According to SCAN+rVV10, Pb<sub>3</sub>SnSe<sub>2</sub>Te<sub>2</sub> (space group Fmm2, orthorhombic) has an energy of formation of -0.40 eV per atom. According to SevenNet-l3i5 (machine-learned potential), a neutral V<sub>Ga</sub> center (site 3 of 5) in Ga<sub>12</sub>TiY<sub>3</sub> (space group P4/mmm, tetragonal) (32-atom host supercell, chemical potentials taken from the elemental phases) has a defect formation energy of 0.64 eV. According to MEAM (force field), FeCo3 (space group I4/mmm) has a bulk modulus of 212 GPa. At the DSH level, a Te<sub>S</sub> center in MgBaS<sub>2</sub>O<sub>8</sub> (space group R-3, rhombohedral) (1 out of 8) shows a computed widest gap near the Fermi level of 8.024 eV and a computed gap between filled and empty levels of 8.024 eV.